Simulation summary

At the r²SCAN level, zinc-blende aluminum phosphide shows an orientationally averaged effective hole mass (harmonic average) of 0.366 m_e.
According to mBJ, magnesium metavanadate (C2/m) (under 8 GPa pressure) has an orientationally averaged effective hole mass (harmonic average) of 2.149 m_e.
At the AM05 level, ordered In0.5Ga0.5N (P3m1) (-1.5% isotropic strain within the (11-20) plane) shows an orientationally averaged effective hole mass (harmonic average) of 0.166 m_e, an E(ε) − E(0) of 5.122 meV per atom and an average in-plane stress (σxx + σyy)/2 (tensile > 0) of -4.058 GPa.
At the r²SCAN level, ordered MoSe1.5Te0.5 (P3m1) (+1.5% isotropic strain within the (0001) plane) shows an orientationally averaged effective hole mass (harmonic average) of 0.923 m_e.
At the GGA-PBEsol level, In8SnSiO16 (P-1) (at 6 GPa) (remark: doubtful) shows an orientationally averaged effective hole mass (harmonic average) of 7.869 m_e.
According to GGA-PBEsol, Sr2InNbS6 (Pmm2) (remark: doubtful: the gap is so narrow that the bands may be inverted) has an orientationally averaged effective hole mass (harmonic average) of 0.713 m_e.
At the LDA level, ordered InCl0.5I0.5 (Amm2) (+0.75% [010] uniaxial strain) shows an orientationally averaged effective hole mass (harmonic average) of 0.223 m_e, an E(ε) − E(0) of 0.087 meV per atom and a uniaxial normal stress (compression negative) of 0.117 GPa.
According to revPBE, β-copper(I) chloride (+1.6% [1-100] uniaxial strain) has an orientationally averaged effective hole mass (harmonic average) of 1.350 m_e, an E(ε) − E(0) of 0.399 meV per atom and a uniaxial normal stress (compression negative) of 0.380 GPa. Measurements on unstrained CuCl (F-43m) find a hole mass of 2 m_e (from emission band temperature shift, exciton-electron collision emission).
At the rSCAN level, GeTeO4 (Cmmm) shows an orientationally averaged effective hole mass (harmonic average) of 0.565 m_e.
According to r²SCAN, Li2BiNbO6 (R-3) (-1% isotropic strain within the (0001) plane) has an orientationally averaged effective hole mass (harmonic average) of 2.064 m_e.
At the LDA level, ilmenite CdSnO3 (R-3) (+1.5% uniaxial strain along [0001]) (remark: doubtful) shows an orientationally averaged effective hole mass (harmonic average) of 2.377 m_e.
At the WC level, NaCuH2Te2 (Pccm) shows an orientationally averaged effective hole mass (harmonic average) of 0.674 m_e.
According to r2SCAN+D3(BJ), HfPtS4 (P2/m) (+1.5% biaxial strain in the (100) plane) has an orientationally averaged effective hole mass (harmonic average) of 0.766 m_e, an E(ε) − E(0) of 4.331 meV per atom and an average in-plane stress (σxx + σyy)/2 (tensile > 0) of 2.305 GPa.
At the AM05 level, Ba2YTaF12 (C222) (+1% [010] uniaxial strain) (remark: doubtful) shows an orientationally averaged effective hole mass (harmonic average) of 5.665 m_e.
According to r²SCAN, LuTa3O9 (P21/m) (-0.75% isotropic strain within the (100) plane) (remark: doubtful) has an orientationally averaged effective hole mass (harmonic average) of 1.189 m_e.
According to LDA, vacancy-ordered double perovskite Cs2PtCl6 (Fm-3m) (+0.5% uniaxial strain along [111]) has an orientationally averaged effective hole mass (harmonic average) of 3.237 m_e.
At the GFN1-xTB (tight binding) level, PbSi2N4 (Pm) (under 10 GPa pressure) (remark: doubtful) shows an orientationally averaged effective hole mass (harmonic average) of 2.624 m_e.
At the GGA-PBE level, elpasolite dipotassium sodium hexafluoroaluminate (-1% isotropic strain within the (111) plane) (remark: doubtful) shows an orientationally averaged effective hole mass (harmonic average) of 3.942 m_e.
At the GGA-PBEsol level, ordered Ga0.125Al0.875N (Cmmm) shows an orientationally averaged effective hole mass (harmonic average) of 0.725 m_e.
At the GGA-PBEsol level, Pb2ZrSnO6 (P4/mmm) (remark: doubtful) shows an orientationally averaged effective hole mass (harmonic average) of 1.652 m_e.
According to GGA-PBE, Cs2PtC2 (P-3m1) (-2.25% isotropic strain within the (10-10) plane) (remark: doubtful) has an orientationally averaged effective hole mass (harmonic average) of 0.317 m_e.
According to GGA-PBE, GaAl2AsSb2 (Pm) (sheared by +0.75% between the [010] and [100] axes) has an orientationally averaged effective hole mass (harmonic average) of 0.260 m_e, an E(ε) − E(0) of 0.197 meV per atom and a τ of 0.298 GPa.
According to GGA-PBE, CdHgZn6S8 (P3m1) has an orientationally averaged effective hole mass (harmonic average) of 0.478 m_e.
According to GFN1-xTB (tight binding), AlB5As6 (Pm) (remark: doubtful: the gap is so narrow that the bands may be inverted) has an orientationally averaged effective hole mass (harmonic average) of 0.250 m_e.
According to GGA-PBE, YBiAl2O6 (I-42m) (remark: doubtful) has an orientationally averaged effective hole mass (harmonic average) of 1.576 m_e.
According to GGA-PBE, ordered SnS1.75Se0.25 (R3m) (remark: doubtful) has an orientationally averaged effective hole mass (harmonic average) of 0.996 m_e.
At the LDA level, ordered Hf0.2Zr0.8O2 (I4/m) (-1.5% isotropic strain within the (001) plane) shows an orientationally averaged effective hole mass (harmonic average) of 0.692 m_e.
At the GGA-PBE level, lead zirconate (Amm2) (uniaxial strain ∥ [010]: +2%, transverse dimensions constant) shows an orientationally averaged effective hole mass (harmonic average) of 0.638 m_e, an E(ε) − E(0) of 3.650 meV per atom and a uniaxial normal stress (compression negative) of 4.200 GPa.
At the r²SCAN level, YGaO3 (P63/mmc) shows an orientationally averaged effective hole mass (harmonic average) of 1.196 m_e and an energy per atom referenced to the Pnma structure of 24.45 meV per atom.
According to r²SCAN, spinel cadmium indate (Fd-3m) has an orientationally averaged effective hole mass (harmonic average) of 1.795 m_e.
According to r2SCAN+rVV10, Bi2AlGaO6 (R3) has an orientationally averaged effective hole mass (harmonic average) of 1.628 m_e.
According to GGA-PBEsol, GaAlB3N5 (R3m) (+1.5% isotropic strain within the (11-20) plane) has an orientationally averaged effective hole mass (harmonic average) of 0.912 m_e, an E(ε) − E(0) of 6.571 meV per atom and an average in-plane stress (σxx + σyy)/2 (tensile > 0) of 8.942 GPa.